Simulation summary

Ti4Ta4CrMo [P-1], -3.6% biaxial strain in the (001) plane / GGA-PBEsol / density of states within about 0.2 eV of the Fermi energy: 1.302 states/eV per atom / total energy per atom referenced to zero strain: 36.10 meV/atom / average in-plane normal stress (+ tensile, − compressive): -9.941 GPa
CsAcSeS [P2/m] / GGA-PBEsol (remark: doubtful) / electron effective mass m*: 0.51 mₑ